Simulation summary

transition-state theory on rev-vdW-DF2//r²SCAN+rVV10 predicts that the reaction HfCp(NMe2)3 → C11H22HfN3* + H* (by C-H scission; HfCp(NMe2)3 = (cyclopentadienyl)tris(dimethylamido)hafnium) on bare Ru(0001) surface (1.01 nm² cell, gas at 10 Pa) (remark: this method missed its lab check on sticking probabilities; crowded by its periodic images) has an Arrhenius Ea of the reaction from the adsorbed state at 250 °C of 0.28 eV, a log10 k_fwd (k_fwd in s⁻¹, adsorbed reactant) at 250 °C of 10.4, a log10(k_rev/s⁻¹) at 250 °C of 4.1 and a log10 of the reaction probability at 250 °C of 0.0.
transition-state theory on optB88-vdW//r²SCAN+rVV10 predicts that the reaction O-H* + AlEt3 → O-AlEt2* + C2H6 (AlEt3 = triethylaluminium) at a full inhibitor layer of (dimethylamino)trimethylsilane (bound by SiMe3(NMe2) + H* → SiC3H9* + C2H7N; 2.8 per nm²), less one molecule per cell, on amorphous SiO2 film surface with an areal OH density of 4.1/nm² (1.45 nm² cell, gas at 10 Pa) (remark: not checked against measurements; one patch of a glass that a learned potential made; the slab has a lower form; with estimated vibrations) has a lg(r_net / s⁻¹) per site, competing pathways excluded, T = 150 °C of 3.7, a lg(r_net / s⁻¹) per site, competing pathways excluded, T = 250 °C of 2.6 and a lg(r_net / s⁻¹) per site, competing pathways excluded, T = 350 °C of 1.8.
ωB97M-V//ωB97X-D3(BJ) gives the gas-phase EI fragmentation pathway ReOCl2 + e⁻ → ReCl2 + O⁺ + 2e⁻ (remark: not checked against measurements) a thermodynamic threshold energy at 0 K of 20.23 eV.
HSE06 on r²SCAN geometries predicts that an O atom (neighbours Ga at 1.81 Å (which has 4 O), Ga at 1.87 Å (5 O), Zn at 2.13 Å (4 O); 2.39 Å from the defect) at interstitial H (charge 0; as H on metal; nearest metals Zn at 1.8 Å, Zn at 1.9 Å, Zn at 2.8 Å, Zn at 3.1 Å and Ga at 3.3 Å) in non-crystalline Ga-Zn oxide of metal composition Ga:Zn = 2:1 (remark: a learned potential made the glass; this form is never the stable one in HSE06) has a ¹⁷O Fermi contact term of -35.9 MHz, a principal value of A(¹⁷O) with the smallest magnitude of -26.4 MHz, an intermediate-magnitude principal component of the oxygen-17 hyperfine interaction of -26.4 MHz and a principal ¹⁷O HFCC (largest in magnitude) of -54.9 MHz.